{"formula": "the reaction MoH2Cp2* → MoH2(cyclo[CCHCHCHCH])(Cp)* + H* on Mo(110) precovered with 11.4 NH per nm²", "case": "1.75 nm² cell", "xc": "harmonic transition-state theory on optB88-vdW//rev-vdW-DF2", "remark": "the same calculation in rev-vdW-DF2 missed its lab check on clean surfaces' barriers; it may split as it lands; the layer rearranges into a higher form than its reference, and a lower one may exist; the barrier may be too low, as DFT didn't follow the whole path; may be too fast, as any rise to the separated fragments isn't counted", "log10 of the forward rate constant in s⁻¹ at 200 °C": -3.4, "log10 of the forward rate constant in s⁻¹ at 300 °C": -0.7, "log10 of the forward rate constant in s⁻¹ at 400 °C": 1.3}
{"formula": "Si0.5Ge0.5(100)-(2×1) slab with every dimer atom bonded to a single H", "case": "etch step (*Ge)2(*GeH)SiF + HF(g) → (*Ge)2SiF2 + *GeH2 (HF breaking the Si-Ge dimer bond), initial first coordination shell of one Si: F at 1.61 Å and Ge at 2.38, 2.39, 2.45 Å, in-plane cell area 1.22 nm²", "xc": "r²SCAN+rVV10", "remark": "one random arrangement of the alloy", "d_Si-F (new bond, product) [Å]": 1.60, "d_Ge-H (new bond, product) [Å]": 1.52}